DFT results

formula; space group; functional; mean atomic volume [Å³ per atom]
Ta2Nb2Ru5; Immm; r²SCAN; 15.5
tetragonal dihafnium silicide; #140; GGA-PBEsol; 18.1